Simulation summary

an O vacancy near the interface of monoclinic ZrO2(001) on amorphous SiO2 (5.9 Å into the monoclinic ZrO2 from interface 1, at a site bonded to 3 Zr) was studied in HISS (remark: one site in one model; the same calculation in HSE06 missed its lab check), where its trap energy above the monoclinic ZrO₂ valence band, +2/+1 transition equals 4.14 eV, its trap energy above the monoclinic ZrO₂ valence band, +1/0 transition equals 4.69 eV and its trap energy above the monoclinic ZrO₂ valence band, 0/-1 transition equals 5.79 eV.